Calculations on Ni3IrSi8 [No. 166] with LAK (remark: doubtful: it includes the strain energy of another functional's geometry) yield a formation energy of -0.26 eV atom⁻¹. With GGA-PBE, we obtain for CuAgCeGe2 [No. 119] (+1% (001) biaxial strain, out-of-plane dimension fixed) an average nearest-neighbour interatomic distance of 2.681 angstrom, a minimum first-shell coordination distance d_min of Ge of 2.485 angstrom and a first-shell Ge bond distance (max.) of 2.578 angstrom. With GGA-PBEsol, we obtain for B3P2N [No. 36] (remark: doubtful) a direction-averaged optical dielectric constant of 9.553 and a directionally averaged long-wavelength refractive index of 3.091. Calculations on NiCoSi2 [No. 31] (+2% biaxial strain parallel to (100)) with PET-OMat-S (machine-learned potential) yield a cell volume per atom of 12.0 Å³ per atom. Calculations on CsY2CAs [P4mm] with GGA-PBE yield a stiffness matrix element C33 of 27.20 GPa and a stiffness matrix element C44 of 3.59 GPa. Calculations on MoW [No. 10] (+2% biaxial strain parallel to (001)) with DFT-LDA yield a near-Fermi-level density of states (DOS, window half-width ≈ 0.2 eV) of 0.545 states/eV per atom. With GGA-PBEsol, we obtain for Bi [P4/nmm] (at 4.5 GPa) a near-Fermi-level density of states (DOS, window half-width ≈ 0.2 eV) of 0.500 states/eV per atom and a mean Fermi speed of 13.78 10⁵ m/s. With GGA-PBE, we obtain for ZnIn [P-6m2] a lowest ω_opt(Γ) (< 0 if imaginary) of 72.44 cm^-1. With HSE06@PBE, we obtain for rock-salt CsH [No. 225] a calculated E_g^dir of 3.125 eV. In experiments on CsH (Fm-3m), the band gap is 4.4 eV (at zero pressure). Calculations on Tl3SbCl6 [Fm-3m] with GGA-PBE yield a calculated bandgap energy of 1.42 eV. Calculations on RuTiPb2O6 [No. 25] (+1.6% biaxial strain parallel to (001)) with HSE yield a calculated bandgap energy of 0.00 eV. Calculations on Ga5P2As2Sb [No. 119] with SCAN yield an average electron effective mass of 0.06 m_e.